Computed values

r2SCAN meta-GGA gives a (11-21)-oriented surface of ZrNiAl [P-62m] (remark: on the NiAl side of (11−21), next to Ni) a r²SCAN barrier height ΔE‡ for dissociating adsorbed H<sub>2</sub> of 0.01 eV and a transition-state (TS) energy for H<sub>2</sub> splitting at the r2SCAN level of -0.53 eV.
r2SCAN meta-GGA gives the (01-12) surface of corundum-type In2O3 [R-3c] (remark: on (01−12), nearest to In and O) a r²SCAN barrier height ΔE‡ for dissociating adsorbed H<sub>2</sub> of 0.31 eV, an energy barrier for dissociating gaseous H<sub>2</sub> on the surface (r²SCAN) of 0.19 eV and a transition-state (TS) energy for H<sub>2</sub> splitting at the r2SCAN level of 0.19 eV.
r2SCAN meta-GGA gives a (24-1)-oriented surface of Er<sub>2</sub>CO [C2/c] (remark: on (24−1), next to Er) a r²SCAN barrier height ΔE‡ for dissociating adsorbed H<sub>2</sub> of 0.20 eV, an energy barrier for dissociating gaseous H<sub>2</sub> on the surface (r²SCAN) of 0.027 eV and a transition-state (TS) energy for H<sub>2</sub> splitting at the r2SCAN level of 0.03 eV.
r2SCAN meta-GGA gives a (11-20)-oriented surface of ZrTeSe [P3m1] (remark: on (11−20), next to Te and Zr) a r²SCAN barrier height ΔE‡ for dissociating adsorbed H<sub>2</sub> of 0.99 eV, an energy barrier for dissociating gaseous H<sub>2</sub> on the surface (r²SCAN) of 0.751 eV, a r2SCAN final-state (FS) energy of H<sub>2</sub> split into neighbouring adsorbates of 0.55 eV and a transition-state (TS) energy for H<sub>2</sub> splitting at the r2SCAN level of 0.75 eV.
r2SCAN meta-GGA gives the (310) surface of GaTi8N4 [I4/m] (remark: on (310), next to Ti) a r²SCAN barrier height ΔE‡ for dissociating adsorbed H<sub>2</sub> of 0.01 eV, a r2SCAN final-state (FS) energy of H<sub>2</sub> split into neighbouring adsorbates of -2.45 eV and a transition-state (TS) energy for H<sub>2</sub> splitting at the r2SCAN level of -0.54 eV.
r2SCAN meta-GGA gives a (111)-oriented surface of MgVO<sub>3</sub> [Cmcm] (remark: on (111), next to O and V) a r²SCAN barrier height ΔE‡ for dissociating adsorbed H<sub>2</sub> of 0.52 eV, an energy barrier for dissociating gaseous H<sub>2</sub> on the surface (r²SCAN) of 0.407 eV, a r2SCAN final-state (FS) energy of H<sub>2</sub> split into neighbouring adsorbates of -0.10 eV and a transition-state (TS) energy for H<sub>2</sub> splitting at the r2SCAN level of 0.41 eV.
r2SCAN meta-GGA gives the (101) surface of MoBe12 [I4/mmm] (remark: on the first side of (101), next to Mo) a r²SCAN barrier height ΔE‡ for dissociating adsorbed H<sub>2</sub> of 0.02 eV.
r2SCAN meta-GGA predicts that the (110) surface of Y4C5 [Pbam] (remark: on (110), next to Y) has a r²SCAN barrier height ΔE‡ for dissociating adsorbed H<sub>2</sub> of 0.20 eV, a r2SCAN final-state (FS) energy of H<sub>2</sub> split into neighbouring adsorbates of -0.94 eV and a transition-state (TS) energy for H<sub>2</sub> splitting at the r2SCAN level of -0.04 eV.
r2SCAN meta-GGA gives a (112)-oriented surface of Sr<sub>5</sub>Ge<sub>3</sub> [I4/mcm] (remark: on (112), next to Ge and Sr) a r²SCAN barrier height ΔE‡ for dissociating adsorbed H<sub>2</sub> of 0.00 eV, a r2SCAN final-state (FS) energy of H<sub>2</sub> split into neighbouring adsorbates of -0.89 eV and a transition-state (TS) energy for H<sub>2</sub> splitting at the r2SCAN level of -0.13 eV.
r2SCAN meta-GGA gives a (110)-oriented surface of EuAu<sub>2</sub>Hg [Cmcm] (remark: on (110), next to Au, Eu and Hg) a r²SCAN barrier height ΔE‡ for dissociating adsorbed H<sub>2</sub> of 0.71 eV, an energy barrier for dissociating gaseous H<sub>2</sub> on the surface (r²SCAN) of 0.623 eV, a r2SCAN final-state (FS) energy of H<sub>2</sub> split into neighbouring adsorbates of 0.63 eV and a transition-state (TS) energy for H<sub>2</sub> splitting at the r2SCAN level of 0.62 eV.
r2SCAN meta-GGA gives the (001) surface of Nb5Se2S2 [C2/m] (remark: on (001), next to Nb) a r²SCAN barrier height ΔE‡ for dissociating adsorbed H<sub>2</sub> of 0.44 eV, an energy barrier for dissociating gaseous H<sub>2</sub> on the surface (r²SCAN) of 0.11 eV, a r2SCAN final-state (FS) energy of H<sub>2</sub> split into neighbouring adsorbates of -0.03 eV and a transition-state (TS) energy for H<sub>2</sub> splitting at the r2SCAN level of 0.11 eV.
r2SCAN meta-GGA gives a (10-1)-oriented surface of Sc<sub>6</sub>S<sub>5</sub> [C2/m] (remark: on (10−1), next to Sc) a r²SCAN barrier height ΔE‡ for dissociating adsorbed H<sub>2</sub> of 0.36 eV, an energy barrier for dissociating gaseous H<sub>2</sub> on the surface (r²SCAN) of 0.18 eV, a r2SCAN final-state (FS) energy of H<sub>2</sub> split into neighbouring adsorbates of -1.12 eV and a transition-state (TS) energy for H<sub>2</sub> splitting at the r2SCAN level of 0.18 eV.
r2SCAN meta-GGA predicts that a (010)-oriented surface of Sc<sub>8</sub>Se<sub>3</sub>S<sub>4</sub> [C2/m] (remark: on the Sc4SeS2 side of (010), next to Sc) has a r²SCAN barrier height ΔE‡ for dissociating adsorbed H<sub>2</sub> of 0.35 eV, an energy barrier for dissociating gaseous H<sub>2</sub> on the surface (r²SCAN) of 0.147 eV, a r2SCAN final-state (FS) energy of H<sub>2</sub> split into neighbouring adsorbates of -1.24 eV and a transition-state (TS) energy for H<sub>2</sub> splitting at the r2SCAN level of 0.15 eV.
r2SCAN meta-GGA gives a (010)-oriented surface of Sc<sub>6</sub>Zr<sub>2</sub>N [C2/c] (remark: on (010), next to Sc) a r²SCAN barrier height ΔE‡ for dissociating adsorbed H<sub>2</sub> of 0.07 eV and a transition-state (TS) energy for H<sub>2</sub> splitting at the r2SCAN level of -0.07 eV.
r2SCAN meta-GGA predicts that the (001) surface of CaTmIn6 [P4/mmm] (remark: on the CaIn side of (001), nearest to In) has a r²SCAN barrier height ΔE‡ for dissociating adsorbed H<sub>2</sub> of 0.62 eV, an energy barrier for dissociating gaseous H<sub>2</sub> on the surface (r²SCAN) of 0.526 eV, a r2SCAN final-state (FS) energy of H<sub>2</sub> split into neighbouring adsorbates of 0.30 eV and a transition-state (TS) energy for H<sub>2</sub> splitting at the r2SCAN level of 0.53 eV.
r2SCAN meta-GGA predicts that a (010)-oriented surface of ZrNb<sub>2</sub>C<sub>3</sub> [Immm] (remark: on (010), next to C and Zr) has a r²SCAN barrier height ΔE‡ for dissociating adsorbed H<sub>2</sub> of 0.71 eV, an energy barrier for dissociating gaseous H<sub>2</sub> on the surface (r²SCAN) of 0.55 eV, a r2SCAN final-state (FS) energy of H<sub>2</sub> split into neighbouring adsorbates of 0.43 eV and a transition-state (TS) energy for H<sub>2</sub> splitting at the r2SCAN level of 0.55 eV.
r2SCAN meta-GGA predicts that the (10-11) surface of Sc9Mg3O2 [P-3m1] (remark: on the Sc3O side of (10−11), nearest to Sc) has a r²SCAN barrier height ΔE‡ for dissociating adsorbed H<sub>2</sub> of 0.17 eV, a r2SCAN final-state (FS) energy of H<sub>2</sub> split into neighbouring adsorbates of -1.73 eV and a transition-state (TS) energy for H<sub>2</sub> splitting at the r2SCAN level of -0.15 eV.
r2SCAN meta-GGA gives a (110)-oriented surface of BaCuSn<sub>2</sub> [Cmcm] (remark: on (110), next to Ba and Sn) a r²SCAN barrier height ΔE‡ for dissociating adsorbed H<sub>2</sub> of 0.46 eV, an energy barrier for dissociating gaseous H<sub>2</sub> on the surface (r²SCAN) of 0.358 eV, a r2SCAN final-state (FS) energy of H<sub>2</sub> split into neighbouring adsorbates of 0.25 eV and a transition-state (TS) energy for H<sub>2</sub> splitting at the r2SCAN level of 0.36 eV.
r2SCAN meta-GGA predicts that a (101)-oriented surface of ScGeO [P4/nmm] (remark: on (101), next to Ge) has a r²SCAN barrier height ΔE‡ for dissociating adsorbed H<sub>2</sub> of 0.87 eV, an energy barrier for dissociating gaseous H<sub>2</sub> on the surface (r²SCAN) of 0.76 eV and a transition-state (TS) energy for H<sub>2</sub> splitting at the r2SCAN level of 0.76 eV.
r2SCAN meta-GGA predicts that a (010)-oriented surface of ZrGe [Cmcm] (remark: on (010), next to Ge and Zr) has a r²SCAN barrier height ΔE‡ for dissociating adsorbed H<sub>2</sub> of 0.99 eV, an energy barrier for dissociating gaseous H<sub>2</sub> on the surface (r²SCAN) of 0.677 eV, a r2SCAN final-state (FS) energy of H<sub>2</sub> split into neighbouring adsorbates of 0.55 eV and a transition-state (TS) energy for H<sub>2</sub> splitting at the r2SCAN level of 0.68 eV.
r2SCAN meta-GGA gives a (100)-oriented surface of perovskite Ti<sub>3</sub>AlC (remark: on the TiAl side of (100), next to Ti) a r²SCAN barrier height ΔE‡ for dissociating adsorbed H<sub>2</sub> of 0.25 eV and a transition-state (TS) energy for H<sub>2</sub> splitting at the r2SCAN level of -0.17 eV.
r2SCAN meta-GGA predicts that a (110)-oriented surface of Zn<sub>2</sub>VO<sub>4</sub> [Imma] (remark: on (110), next to O and Zn) has a r²SCAN barrier height ΔE‡ for dissociating adsorbed H<sub>2</sub> of 0.40 eV, an energy barrier for dissociating gaseous H<sub>2</sub> on the surface (r²SCAN) of 0.274 eV and a transition-state (TS) energy for H<sub>2</sub> splitting at the r2SCAN level of 0.27 eV.
r2SCAN meta-GGA predicts that a (112)-oriented surface of HfCuSiAs [P4/nmm] (remark: on (112), next to Hf) has a r²SCAN barrier height ΔE‡ for dissociating adsorbed H<sub>2</sub> of 0.17 eV and a transition-state (TS) energy for H<sub>2</sub> splitting at the r2SCAN level of -0.16 eV.
r2SCAN meta-GGA predicts that the (001) surface of Zr3B4 [Immm] (remark: on (001), next to Zr) has a r²SCAN barrier height ΔE‡ for dissociating adsorbed H<sub>2</sub> of 0.04 eV, a r2SCAN final-state (FS) energy of H<sub>2</sub> split into neighbouring adsorbates of -1.47 eV and a transition-state (TS) energy for H<sub>2</sub> splitting at the r2SCAN level of -0.10 eV.